Task: estimate the PBEsol ΔSCF on HSE06 geometries result for a Si atom (bonded to 4 O at 1.59 to 1.64 Å; 4.0 Å from the defect's centre; 2.2 Å into the amorphous SiO2 from the interface) at an O dangling bond (backed by one Si) (charge 0; spin moment 1 μB; 4.2 Å into the amorphous SiO2 from the interface) in a stack of SiO2 on Si(111) (remark: atoms' shifts narrowly missed their lab check; one small model of the interface; the mean of any spin-split line; atoms move off their sites; the defect has rebonded away from its first site; the frozen core made Si's shifts 12% too large in test molecules; includes this model's interface dipole).
Answer: Si 2p core-level shift relative to the mean binding energy inside defect-free Si 3.50 eV

Task: estimate the HSE06 ΔSCF result for a Si atom (bonded to 4 C at 1.84 to 1.92 Å; bonded to the added C; 5.7 Å into the 4H-SiC from the interface at the Si face (0001) of 4H-SiC) at interstitial C (charge +2; 6.8 Å into the 4H-SiC from the interface at the Si face (0001) of 4H-SiC) in a stack of SiO2 on polar 4H-SiC surfaces (remark: atoms' shifts narrowly missed their lab check; one small model of the interface; the frozen core made Si's shifts 12% too large in test molecules).
Answer: change in the same atom's Si 2p binding energy on introducing the defect 1.39 eV

Task: estimate the r²SCAN ΔSCF on HSE06 geometries result for a Si atom (bonded to 3 O at 1.56 to 1.59 Å; 4.1 Å from the defect's centre; 0.6 Å into the amorphous SiO2 from the interface) at an O vacancy with added S (charge +6; 2.8 Å into the amorphous InGaZnO4 from the interface) in a stack of a-SiO2/a-InGaZnO4 stack (remark: atoms' shifts narrowly missed their lab check; one small model of the interface; includes a wider rearrangement of the stack; an unsure alignment; atoms move off their sites; the passivant doesn't stay bonded at the defect; the frozen core made Si's shifts 12% too large in test molecules).
Answer: ΔEB(Si 2p) referenced to the average line position inside the a-SiO2 layer without the defect 1.19 eV

Q: What does PBEsol ΔSCF on HSE06 geometries give for a Si atom (bonded to 3 O at 1.63 to 1.66 Å and 1 Si at 2.47 Å; 1.4 Å from the defect's centre; 5.7 Å into the amorphous SiO2 from the interface) at an O vacancy (charge 0; 4.9 Å into the amorphous SiO2 from the interface) in a stack of monoclinic HfO2(001) on amorphous SiO2 (remark: atoms' shifts narrowly missed their lab check; one small model of the interface; the frozen core made Si's shifts 12% too large in test molecules)?
A: The ΔEB(Si 2p) referenced to the average line position inside the a-SiO2 layer without the defect is -0.38 eV, the Si 2p ΔBE (initial-state part, ref. mean BE inside a-SiO2 without the defect) is 0.15 eV and the final-state term in ΔEB(Si 2p), taking the interior mean of the defect-free amorphous SiO2 as zero is -0.53 eV.

Task: estimate the PBEsol ΔSCF on r²SCAN geometries result for a carbon interstitial next to a titanium-on-silicon substitution (C_i–Ti_Si) in 4H-silicon carbide (4H polytype, charge -2, on the Si site with 4 C at 1.88 to 1.89 Å and the C site with 4 Si at 1.88 to 1.90 Å, atom: Si with 5 C at 1.85 to 1.95 Å, 1.9 Å from the defect) (remark: such values missed their lab check; the frozen core may make Si's shifts 10 to 20% too large).
Answer: Si 2p XPS chemical shift vs. the equivalent site in the defect-free crystal -1.19 eV and Si 2p XPS chemical shift vs. the mean of all silicon sites in the defect-free crystal -1.17 eV

Q: What does HSE06 ΔSCF give for a Si atom (bonded to 4 N at 1.67 to 1.90 Å; 3.3 Å from the defect's centre; 2.4 Å into the amorphous Si3N4 from the interface) at a Si dangling bond (backed by three N) with Al in place of the Si (charge +2; 1.4 Å into the amorphous Si3N4 from the interface) in a stack of SiO2 over Si3N4 (remark: atoms' shifts narrowly missed their lab check; one small model of the interface; atoms move off their sites; the frozen core made Si's shifts 12% too large in test molecules)?
A: The ΔEB(Si 2p) referenced to the average line position inside the a-Si3N4 layer without the defect is 2.41 eV.

Task: estimate the HSE06 ΔSCF result for a Si atom (bonded to 3 O at 1.58 to 1.60 Å and 1 F at 1.68 Å; bonded to the added F; 2.0 Å into the amorphous SiO2 from the interface at the Ga face (0001) of GaN) at an O vacancy with added F (charge 0; spin moment 1 μB; 1.0 Å into the amorphous SiO2 from the interface at the Ga face (0001) of GaN) in a stack of SiO2/GaN (polar faces) (remark: atoms' shifts narrowly missed their lab check; one small model of the interface; the mean of any spin-split line; the frozen core made Si's shifts 12% too large in test molecules).
Answer: ΔEB(Si 2p) referenced to the average line position inside the a-SiO2 layer without the defect 0.24 eV

Q: What does r²SCAN ΔSCF on HSE06 geometries give for a Si atom (bonded to 1 H at 1.46 Å and 3 O at 1.63 Å; bonded to the added H; 2.1 Å into the amorphous SiO2 from the Si0.75Ge0.25/SiO2 interface at the channel's lower face) at interstitial H (charge -1; 2.0 Å into the amorphous SiO2 from the Si0.75Ge0.25/SiO2 interface at the channel's lower face) in a stack of HfO2/SiO2 on strained Si0.75Ge0.25(001) with the in-plane lattice constant of Si (remark: atoms' shifts narrowly missed their lab check; one small model of the interface; the alloy is an ordered stand-in; atoms move off their sites; the frozen core made Si's shifts 12% too large in test molecules; includes this model's interface dipole)?
A: The Si 2p binding energy shift referenced to the average in the interior of defect-free Si0.75Ge0.25 is 3.20 eV.

Task: estimate the PBEsol ΔSCF on HSE06 geometries result for a Si atom (bonded to 4 O at 1.53 to 1.69 Å; 1.5 Å from the defect's centre; 4.0 Å into the amorphous SiO2 from the interface) at an O dangling bond (backed by one Si) (charge -1; 5.5 Å into the amorphous SiO2 from the interface) in a stack of SiO2 on Si0.5Ge0.5(001) strained to Si (remark: atoms' shifts narrowly missed their lab check; one small model of the interface; the alloy is an ordered stand-in; the frozen core made Si's shifts 12% too large in test molecules; includes this model's interface dipole).
Answer: Si 2p binding energy shift referenced to the average in the interior of defect-free Si0.5Ge0.5 0.91 eV, initial-state term of the Si 2p XPS chemical shift, measured from the mean peak position within the Si0.5Ge0.5 layer of the defect-free model -1.48 eV and core-hole screening term in the silicon 2p photoemission shift from the mean line inside the Si0.5Ge0.5 before the defect is introduced 2.39 eV